Calculated properties

| Crystal | Case | Functional | Remark | Thermodynamic charge transition level ε(+2/+1) referenced to the ZnO valence band maximum [eV] |
|---|---|---|---|---|
| V_O near the amorphous-Al2O3/ZnO(11-20) interface | at a depth of 3.5 Å in amorphous Al2O3 from interface 2, 3-fold coordinated by Al | TASK | one site in one model; a nearby site is lower; a lower state of another sort isn't counted; not converged with the cell's size; a lower structure may be missing; the same calculation in HSE06 missed its lab check | 1.98 |